Simulation summary

Au3CuAg2 [No. 12] by EAM (force field) (remark: without LO-TO splitting) → ω_max(Γ) 167 cm-1
Pt [Fm-3m], +1% biaxial strain in the (110) plane by HSE06 hybrid DFT → DOS within ~0.2 eV of E_F 1.362 states/eV per atom, average band velocity magnitude at E_F 5.153 10⁵ m/s, ΔE vs. the undeformed cell 0.734 meV per atom, average in-plane stress (tensile positive) 1.761 GPa